Computed values

Compound & Space group & Case & Functional & Remark & Result \\
\hline
monoclinic HfO$_2$ & #14 & P on the O site ($\mathrm{P_{O}}$), O site with 3 Hf ligands, mean bond length 2.08 Å, net spin moment 0 μB when the charge is +3 and 1 μB when it is +2, metastable geometry at charge +3 & HSE06 + one-dimensional multiphonon theory & it has rearranged away from the named sites; one charge is never the lowest (negative U); one vibration describes it poorly; other routes probably dominate; depends on where the coupling is taken; such values missed their lab check badly, and real capture can be far faster & direct multiphonon electron capture cross-section at room temperature, charge state +3 1.1e-17 cm²; direct multiphonon electron capture cross-section at 150 K, charge state +3 1.2e-17 cm²; direct multiphonon electron capture cross-section at 450 K, charge state +3 1.9e-17 cm²; electron capture coefficient C$_n$ at room temperature by direct multiphonon capture, initial charge state +3 9.9e-11 cm³/s; E$_σ$ for electron capture near 300 K, initial charge state q = +3 0.02 eV \\
wurtzite GaN & - & F–vacancy complex ($\mathrm{F_{N}}$–$\mathrm{V_{Ga}}$), net spin moment: 1 μB for charge 0, 0 μB for charge -1 & DD-r2SCAN + one-dimensional multiphonon theory with HSE06 coupling & from an extrapolated curve; other routes probably dominate; such values missed their lab check badly, and real capture can be far faster & hole-capture cross section of the -1 charge state at room temperature, direct multiphonon process 1.8e-19 cm² \\
4H-SiC & - & Ir interstitial ($\mathrm{Ir_{i}}$), net spin moment: 0 μB for charge +1, 1 μB for charge 0 & r2SCAN + one-dimensional multiphonon theory with HSE06 coupling & other routes probably dominate; depends on where the coupling is taken; such values missed their lab check badly, and real capture can be far faster & direct multiphonon electron capture cross-section at room temperature, charge state +1 5.8e-18 cm² \\
β-Si$_3$N$_4$ & - & N-on-Si antisite defect ($\mathrm{N_{Si}}$), net spin moment: 1 μB for charge -2, 0 μB for charge -3 & HSE06 + one-dimensional multiphonon theory & the carrier changes its orbital on the way; the repulsion is overstated; such values missed their lab check badly, and real capture can be far faster & direct multiphonon electron capture cross-section at room temperature, charge state -2 2.2e-19 cm²; direct multiphonon electron capture cross-section at 150 K, charge state -2 7e-21 cm²; direct multiphonon electron capture cross-section at 450 K, charge state -2 1.1e-18 cm²; electron capture coefficient C$_n$ at room temperature by direct multiphonon capture, initial charge state -2 3.1e-12 cm³/s; E$_σ$ for electron capture near 300 K, initial charge state q = -2 0.11 eV \\